{"compound": "clean Si(001)-2×1", "system": "reaction SiH2(g) → SiH2* (addition to dangling bonds; the Si atom bridges the two sites) at the two atoms of one dimer (bare Si and bare Si), 2.36 nm² cell", "method": "r2SCAN+rVV10", "product Si-Si bond distance (shorter of the two bonds formed) [Å]": 2.32, "newly formed Si–Si bond length in the product (longer of two) [Å]": 2.32}
{"compound": "R-type (parallel) bilayer GaS sliding from the AbbA BccB state to the AbbA CaaC state", "system": "stacking notation starts at the bottom, capitals mark anions", "method": "rev-vdW-DF2", "remark": "not checked against measurements; sensitive to the choice of valence shells", "E_DW (shear wall, FK model) [eV/nm]": 0.686, "E_DW (tensile wall, FK model) [eV/nm]": 1.104, "tensile domain wall thickness in the FK model [nm]": 6.95}
{"compound": "layered hexagonal GaN alloyed with Sc (66.7% of the cation sublattice), flat layers imposed", "system": "fully relaxed Sc32Ga16N48 supercell, one special quasi-random structure", "method": "HSE06 on r2SCAN+rVV10 geometries", "remark": "this method missed its lab check", "computed electronic band gap (counting any defect levels) [eV]": 2.25}
{"compound": "a-SiO2 with 4.1 surface OH sites per nm²", "system": "band of the Si-O stretch of OH bonded to Hf and Si (mixed with the bend of OH bonded to Si; one mode per cell) at the reacting site after the step O-H* + HfCl4 → O-HfCl3* + HCl, simulation cell of 1.5 nm²", "method": "r2SCAN+rVV10", "remark": "not checked against measurements; one small patch, and a learned potential made the glass; the product may have lower forms", "surface-normal component of the infrared intensity per cell [km/mol]": 11}
{"compound": "NbVP", "space_group": "Pnma", "system": "r2SCAN structure, axes b < a < c", "method": "LAK", "ballistic conductance per unit area across the (111) plane [×10¹⁵ S/m²]": 0.638}
{"compound": "a-Al2O3 slab with 7.2 surface OH per nm²", "system": "reaction C3H4F3S* + H* → CF3C2H4SH at a full inhibitor layer of CF3C2H4SH (bound by CF3C2H4SH + OH* → C3H4SF3* + H2O; 2.7 per nm²), supercell area of 1.11 nm²", "method": "transition-state theory on ωB97M-V//r2SCAN+rVV10", "remark": "r2SCAN+rVV10 missed its lab check on layers' densities and losses; one patch of a glass that a learned potential made; the loss may only thin the layer; the slab has a lower form", "log10(r_net / s⁻¹) per site at 150 °C, competing reactions neglected": 6.7, "log10(r_net / s⁻¹) per site at 250 °C, competing reactions neglected": 9.0, "log10(r_net / s⁻¹) per site at 350 °C, competing reactions neglected": 10.4, "log10(r_net / s⁻¹) per site at 450 °C, competing reactions neglected": 11.1}
{"compound": "the aqueous equilibrium [Cu(H2O)6]²⁺ + CH3S⁻ ⇌ [Cu(CH3S)(H2O)4]⁺ + 2 H2O", "system": "ligand, in any protonation state: methanethiolate", "method": "PBE0-D3(BJ)/SMD//B3LYP-D4 with 12 explicit outer waters", "remark": "the same calculation in ωB97M-V/SMD missed its lab check; the method's mean absolute error on like measurements is 2.2 log units; a structure keeps a stray imaginary mode", "log K for binding at 25 °C": 11.9}
{"compound": "gaseous Sb(NH2)", "system": "name: amidoantimony", "method": "ωB97M-V//ωB97X-D3(BJ)", "remark": "not checked against measurements", "VDE (anion) [eV]": 0.99}